Simulation summary

According to transition-state theory on r2SCAN+rVV10, the reaction [C4H9S]* + ZrCp(NMe2)3 → NMe2* + [C4H9S]Zr(C5H5)(NMe2)2 (ZrCp(NMe2)3 = (cyclopentadienyl)tris(dimethylamido)zirconium) at a full inhibitor layer of butanethiol (bound by BuSH + OH* → C4H9S* + H2O; 3.3 per nm²) on amorphous HfO2 with 6.7 OH per nm² (1.19 nm² cell, gas at 10 Pa) (remark: not checked against measurements; from a constrained structure, not a true saddle; one patch of a glass that a learned potential made; with estimated vibrations) has a log10 of net reaction events per site per second at 150 °C, disregarding competing reactions of -11.8, a log10 of net reaction events per site per second at 250 °C, disregarding competing reactions of -10.6 and a log10 of net reaction events per site per second at 350 °C, disregarding competing reactions of -9.7.
At the transition-state theory on rev-vdW-DF2//r2SCAN+rVV10 level, the reaction [C10H22Si]H* + RuO4 → [C10H22Si]ORuO2(OH)* at a full inhibitor layer of (dimethylamino)dimethyl(octyl)silane (bound by SiMe2(nOct)(NMe2) + H* → SiC10H23* + C2H7N; 2.8 per nm²) on amorphous SiO2 with 4.1 OH per nm² (1.45 nm² cell, gas at 10 Pa) (remark: not checked against measurements; one patch of a glass that a learned potential made; the reference layer relaxed to a lower form; the slab has a lower form; with estimated vibrations) shows a log10 of net reaction events per site per second at 150 °C, disregarding competing reactions of -5.0, a log10 of net reaction events per site per second at 250 °C, disregarding competing reactions of -4.1 and a log10 of net reaction events per site per second at 350 °C, disregarding competing reactions of -5.1.
According to transition-state theory on optB88-vdW//r2SCAN+rVV10, the reaction [C6H6N]* + TiI4 → I* + [C6H6N]TiI3 at a full inhibitor layer of aniline (bound by aniline → C6H6N* + ½ H2; 5.4 per nm²) on clean Cu(111) (surface cell area 1.48 nm², p = 10 Pa) (remark: not checked against measurements; a lower path may exist; from a constrained structure, not a true saddle; the final products' energy is unknown; with estimated vibrations) has a log10 of net reaction events per site per second at 250 °C, disregarding competing reactions of -56.9, a log10 of net reaction events per site per second at 400 °C, disregarding competing reactions of -44.4 and a log10 of net reaction events per site per second at 550 °C, disregarding competing reactions of -36.4.
According to transition-state theory on rev-vdW-DF2//r2SCAN+rVV10, the reaction HfCp(OMe)3 → C8H13HfO3* + H* (by C-H scission; HfCp(OMe)3 = (cyclopentadienyl)trimethoxohafnium) at a full inhibitor layer of aniline (bound by aniline → C6H6N* + ½ H2; 2.7 per nm²), less one molecule per cell, on clean W(110) (surface cell area 1.48 nm², p = 10 Pa) (remark: not checked against measurements; from a constrained structure, not a true saddle; other bonds change too; with estimated vibrations) has a log10 of net reaction events per site per second at 150 °C, disregarding competing reactions of 4.1, a log10 of net reaction events per site per second at 250 °C, disregarding competing reactions of 2.8 and a log10 of net reaction events per site per second at 350 °C, disregarding competing reactions of 1.2.